First-principles data

| Formula | Case | Method | Adsorption energy ΔE_ads of C at the random-phase approximation (RPA) level [eV] | Adsorption energy of CH3 in the random phase approximation [eV] | Atomic carbon adsorption energy minus CH3 adsorption energy within the random-phase approximation (RPA) [eV] |
|---|---|---|---|---|---|
| pyrite-type palladium diarsenide | (100) surface plane, sites: 1 | RPA, on RPBE's structures | 3.70 | 0.27 | 3.43 |